DFT results

Formula & Symmetry & System & Functional & Remark & Surface energy γ [J m⁻²] \\
\hline
tetragonal CaPt$_{3}$P & #107 & (100) slab, 8.0 Å thin film & r2SCAN+SOC & - & 1.23 \\
Ga2SiS & I-42d & (110) surface, 9.8 Å film & HISS & doubtful: it includes the strain energy of another functional's geometry & 0.81 \\
tetragonal Fe$_{4}$Pt$_{5}$ & #139 & (110) slab, 5.7 Å thin film & PET-OMat-S (machine-learned potential) & - & 2.29 \\
TaNi3 & P63/mmc & (10-10) surface, 8.8 Å film & r2SCAN+rVV10 & doubtful: the cell's symmetry or starting geometry may have kept it from a lower structure & 2.89 \\
trigonal CdSb$_{2}$ & #164 & (0001) slab, 21.9 Å thin film & DFT (PBEsol) & - & 0.88 \\
orthorhombic Fe$_{3}$Co$_{2}$Pt$_{4}$Ni & #25 & (110) slab, 8.6 Å thin film & HSE12s & doubtful: it includes the strain energy of another functional's geometry & 1.59 \\
cubic RuRhZnSn & #216 & (110) slab, 8.7 Å thin film & r2SCAN meta-GGA & - & 1.71 \\
HfNb5C4 & C2/m & (100) surface, 6.6 Å film & HSE06 hybrid DFT & doubtful: it includes the strain energy of another functional's geometry & 2.34 \\
Zr2RhAu6 & C2/m & (001) surface, 12.5 Å film & r2SCAN meta-GGA & - & 1.56 \\
rhombohedral Ni$_{3}$Ge$_{2}$ & #166 & (0001) slab, 12.2 Å thin film & SevenNet-l3i5 (machine-learned potential) & - & 1.43 \\
Mg4YPt5 & P4/mmm & (110) surface, 9.4 Å film & MACE-MPA-0 (machine-learned potential) & - & 0.95 \\
tetragonal Ba$_{3}$Mg$_{4}$La & #123 & (110) slab, 11.7 Å thin film & PET-OMAD-S (machine-learned potential) & - & 0.36 \\
monoclinic Pt$_{5}$Cu$_{7}$ & #12 & (010) slab, 12.1 Å thin film & DFT (PBEsol) & - & 1.92 \\
rhombohedral SrZn$_{3}$ & #166 & (11$\bar{2}$0) slab, 4.3 Å thin film & r2SCAN+SOC & - & 0.84 \\
tetragonal CdHg$_{2}$ZnS$_{4}$ & #121 & (100) slab, 8.6 Å thin film & SevenNet-0 (machine-learned potential) & - & 0.58 \\
tetragonal TiAu$_{2}$ & #139 & (101) slab, 6.3 Å thin film & r2SCAN meta-GGA & - & 1.87 \\
orthorhombic La$_{2}$GeS$_{5}$ & #55 & (100) slab, 7.7 Å thin film & HSE12 & doubtful: it includes the strain energy of another functional's geometry & 0.37 \\
CrIr2 & Cmcm & (001) surface, 6.4 Å film & r2SCAN+rVV10 & - & 3.10 \\
orthorhombic ordered Mg$_{0.5}$Hg$_{0.5}$Te & #31 & (100) slab, 9.2 Å thin film & HSE06 hybrid DFT & - & 0.23 \\
ThCr2Si2-type BaRu2As2 & I4/mmm & (101) surface, 11.8 Å film & PET-OMAD-S (machine-learned potential) & - & 1.34 \\
trigonal V$_{2}$W & #164 & (10$\bar{1}$0) slab, 7.3 Å thin film & r2SCAN meta-GGA & - & 3.10 \\
hexagonal Fe$_{2}$Mo & #194 & (10$\bar{1}$0) slab, 4.0 Å thin film & HSE06 hybrid DFT & doubtful: it includes the strain energy of another functional's geometry & 2.34 \\
orthorhombic SrZnGa & #44 & (100) slab, 9.2 Å thin film & r2SCAN meta-GGA & - & 0.92 \\
tetragonal Pt$_{5}$Pd$_{3}$ & #123 & (110) slab, 3.9 Å thin film & MACE-MPA-0 (machine-learned potential) & - & 1.77 \\